First-principles data

| compound | case | functional | remark | A_iso(⁶⁷Zn) [MHz] | principal ⁶⁷Zn HFCC (smallest in magnitude) [MHz] | intermediate-magnitude principal component of the zinc-67 hyperfine interaction [MHz] | largest-magnitude principal value of the ⁶⁷Zn hyperfine tensor [MHz] |
|---|---|---|---|---|---|---|---|
| amorphous phase of In-Ga-Zn-O with 1:1:4 cation stoichiometry | Zn atom (neighbours O at 1.89, 2.01 and 2.46 Å; nearest metal Zn at 2.87 Å; 1.51 Å from the defect) with the most spin in its sphere at an O vacancy with one H 2.2 Å away (charge 0; as H on metal; the missing O was bonded to 4 Zn; the metals nearest to the vacant site are Zn at 1.5 Å, Zn at 2.3 Å, Zn at 2.9 Å, Zn at 3.1 Å and Zn at 3.2 Å) | r2SCAN meta-GGA | not checked against measurements; a learned potential made the glass; it may ionize in a larger cell; the isotropic part lacks core polarization; this form is never the stable one in HSE06 | 564 | 554 | 556 | 582 |
| Ga-Zn-O in the amorphous phase (Ga:Zn at. ratio 1:2) | Zn atom (neighbours O at 1.93, 2.06, 2.09 and 2.14 Å; nearest metal Zn at 2.76 Å; 2.09 Å from the defect) at an O vacancy holding one H (charge 0; as H on metal; the missing O was bonded to 2 Ga and 1 Zn; nearest metals Ga at 1.7 Å, Ga at 2.0 Å, Zn at 2.1 Å, Zn at 2.5 Å and Zn at 3.4 Å) | LAK on r²SCAN geometries | not checked against measurements; a learned potential made the glass; the isotropic part lacks core polarization; this form is never the stable one in HSE06 | 95.0 | 85.0 | 89.0 | 110 |
| amorphous InGaZnO4 of low density (5.53 g/cm³) | Zn atom (neighbours O at 1.87, 1.92 and 1.98 Å; nearest metal In at 2.68 Å; 2.61 Å from the defect) at an O vacancy holding one H (charge 0; as H on metal; the missing O was bonded to 2 In, 1 Ga and 1 Zn; nearest metals Ga at 1.8 Å, In at 2.0 Å, In at 2.5 Å, Zn at 2.6 Å and In at 3.2 Å) | r2SCAN meta-GGA | not checked against measurements; a learned potential made the glass; the isotropic part lacks core polarization; this form is never the stable one in HSE06 | 80.0 | 68.0 | 73.0 | 100 |
| In-Zn-O in the amorphous phase (In:Zn at. ratio 1:1) | Zn atom (neighbours O at 1.87 and 1.91 Å; H at 1.66 Å; nearest metal Zn at 2.78 Å; 1.66 Å from the defect) at an O vacancy holding one H (charge 0; as H on metal; the missing O was bonded to 1 In and 2 Zn; nearest metals Zn at 1.8 Å, Zn at 1.9 Å, In at 2.7 Å, Zn at 3.2 Å and Zn at 3.7 Å) | HSE06 on r²SCAN geometries | not checked against measurements; a learned potential made the glass; the isotropic part lacks core polarization; this form is never the stable one in HSE06 | 0.5 | -2.3 | -4.1 | 7.9 |
| amorphous phase of In-Ga-Zn-O with 5:1:6 cation stoichiometry | Zn atom (neighbours O at 1.90, 1.98 and 2.01 Å; nearest metal Zn at 2.72 Å; 1.9 Å from the defect) with the most spin in its sphere at an O vacancy with one H 4.0 Å away (charge 0; as H on metal; the missing O was bonded to 4 Zn; the metals nearest to the vacant site are Zn at 1.7 Å, Zn at 1.9 Å, Zn at 2.0 Å, In at 2.5 Å and Zn at 3.2 Å) | HSE06 on r²SCAN geometries | not checked against measurements; a learned potential made the glass; it may ionize in a larger cell; the isotropic part lacks core polarization; this form is never the stable one in HSE06 | 261 | 250 | 251 | 281 |
| amorphous phase of In-Ga-Zn-O with 1:1:2 cation stoichiometry | Zn atom (neighbours O at 1.87, 1.90 and 1.96 Å; nearest metal In at 2.80 Å; 2.21 Å from the defect) at an O vacancy with one H 3.1 Å away (charge 0; as H on metal; the missing O was bonded to 2 Ga and 1 Zn; the metals nearest to the vacant site are In at 1.9 Å, Zn at 2.2 Å, Ga at 2.7 Å, In at 3.0 Å and Ga at 3.1 Å) | HSE06 on r²SCAN geometries | not checked against measurements; a learned potential made the glass; it may ionize in a larger cell; the isotropic part lacks core polarization; this form is never the stable one in HSE06 | 56.6 | 50.7 | 52.4 | 66.7 |
| amorphous phase of In-Ga-Zn-O with 3:1:1 cation stoichiometry | Zn atom (neighbours O at 1.93, 1.96 and 2.03 Å; H at 1.75 Å; nearest metal Ga at 2.89 Å; 1.75 Å from the defect) at an O vacancy with one H 2.2 Å away (charge 0; as H on metal; the missing O was bonded to 2 In and 1 Ga; the metals nearest to the vacant site are In at 1.7 Å, Ga at 1.9 Å, In at 2.9 Å, Zn at 3.2 Å and In at 3.4 Å) | LAK on r²SCAN geometries | not checked against measurements; a learned potential made the glass; it may ionize in a larger cell; the isotropic part lacks core polarization; this form is never the stable one in HSE06 | 49.8 | 45.1 | 45.6 | 58.6 |